First-principles data

| formula | space group | case | theory | remark | result |
|---|---|---|---|---|---|
| amorphous HfO2 surface with F at an areal density of 6.7 atoms/nm² | - | C atom (bonded to H, 2 C and Ru, and to Hf of the surface) of intact adsorbed Ru(EtCp)2, 0.84 nm⁻² coverage | r²SCAN on r²SCAN+rVV10 geometries | one small patch, and a learned potential made the glass; the surface is metastable, as it has a lower form | net Bader charge of the carbon atom in the ground state -0.26 e; final-state Bader charge of C, including the core-hole charge -1.25 e; adsorbate Bader electron gain in the core-hole state (overstates charge transfer) 0.09 |
| alpha-quartz SiO2 | - | substitutional S on the O site adjacent to a H interstitial defect, total magnetic moment 0 μB for q = +1 and 1 μB for q = 0, metastable configuration at q = 0 | HISS | a lower electronic state was found; one charge is never the lowest (negative U); one vibration describes it poorly; from an extrapolated curve; such barriers missed their lab check, and real ones can be far lower | classical barrier for electron capture at charge state +1 (configuration-coordinate diagram) 0.01 eV |
| Ca-doped GaSb (F-43m, 5.5×10²⁰ cm⁻³, 3.12% of Ga sites substituted) | - | dopants neutral and periodically arranged, cell fixed at undoped r2SCAN+rVV10, Wyckoff site symmetry 3m, no SOC | r²SCAN | not checked against measurements; another form is close in energy, and other methods may prefer it | cell volume times rms matrix element of the dopant potential between valence states separated by 0.52 Å⁻¹ and lying 0.30 eV from the band edge 87 eV Å³ |
| orthorhombic IrSi | Pnma, orthorhombic | vacancy-assisted Sb migration, Si-site species + V_Si pair, cell setting with b < a < c | optB86b-vdW on r²SCAN geometries | the same calculation in r2SCAN missed its lab check; an upper bound | diffusion activation energy at constant vacancy concentration 1.03 eV |